{"compound": "wurtzite GaN", "space_group": "P6_3mc", "system": "V_{N}-B_{Ga} complex, net spin 1 μB at charge +2 and 0 μB at charge +1, in a metastable form at charge +1", "method": "DD-r2SCAN", "remark": "one charge is never the lowest (negative U)", "ε(2+/+) − Ev [eV]": 0.96, "Ec − ε(2+/+) [eV]": 2.73}
{"compound": "ferroelectric LiTaO3", "space_group": "R3c", "system": "Ni on Li's site", "method": "G0W0@r2SCAN + r2SCAN relaxation energies", "remark": "less sure for a partly filled d or f shell; a charge may not be stable; the host's gap is unsure; not converged with the cell's size; not checked against measurements", "ε(3+/2+) − Ev [eV]": 1.69}